First-principles data

As2SnSe5 (P1) by optB88-vdW => theoretical Eg (direct) 1.025 eV
InGa5Sb6 (P31m) by HSE06 => theoretical Eg (direct) 0.518 eV
RaS2 (C2/c), +1.6% biaxial strain parallel to (001), zero out-of-plane strain by HISS => theoretical Eg (direct) 3.463 eV, strain energy 3.853 meV/atom, ⟨σ∥⟩ (tension positive) 1.174 GPa
BeZnTe2 (P3m1), ε_biax = -2.25% in the (0001) plane by M05 => theoretical Eg (direct) 3.582 eV
ordered In0.8Al0.2P0.2As0.8 (Imm2) by GW (G₀W₀@PBE) => theoretical Eg (direct) 0.802 eV
IrSbP (P2_1/c), ε_biax = -1.5% in the (001) plane by PBEsol => theoretical Eg (direct) 1.013 eV
NaCl-type strontium oxide, at 8 GPa by HSE06@PBE => theoretical Eg (direct) 4.995 eV [measured: SrO (NaCl structure, Fm-3m) at ambient pressure: smallest direct gap 5.79 eV (2 K, at X)]
SnZn3Se3Te (P3m1) by HISS => theoretical Eg (direct) 1.701 eV, directionally averaged hole effective mass (harmonic mean) 0.313 m0